Calculated properties

With DFT-PBEsol, we obtain for Zn3Hg3Se5Te in C2/m an E_f of -0.2 eV atom⁻¹.
With LMBJ, we obtain for Cl6GaY in R-3 (keeping the BiGaCl6 lattice) an electron effective mass of 0.86 m0.